We ran r2SCAN+rVV10 on one Cl2 molecule in a-SiO2 after densification (single-cell bottleneck in a ring containing 8 silicon and 8 oxygen atoms, center-to-nearest-atom distance 2.12 Å in the pristine glass, closest approach 2.65 Å between Cl and O) (remark: not checked against measurements; the glass is a bond-switching model; for the intact gas, which may also react with the glass; a lower path may be missing) and found that its overall permeation barrier along the optimal minimum-energy path (MEP) through the glass, referenced to the isolated gas species is 3.58 eV, its diffusion activation energy ED (maximum along the most favourable pathway through the glass, measured from the most stable site) is 3.28 eV and its zero-point energy correction to the permeation barrier is 0.06 eV. We ran rev-vdW-DF2 on r2SCAN+rVV10 geometries on one NH3 molecule in organosilicate glass (SiCOH) with two methyl groups to three Si (modelled as Si27C18O45H54) (at one cell's bottleneck, centred 1.9 Å from the nearest atom of the undisturbed glass, closest contact H to H 2.11 Å) (remark: not checked against measurements; the glass is a bond-switching model; what the saddle joins is unconfirmed; the barrier is only a lower bound for its path; a lower path may be missing) and found that its overall permeation barrier along the optimal minimum-energy path (MEP) through the glass, referenced to the isolated gas species is 0.05 eV and its diffusion activation energy ED (maximum along the most favourable pathway through the glass, measured from the most stable site) is 0.38 eV.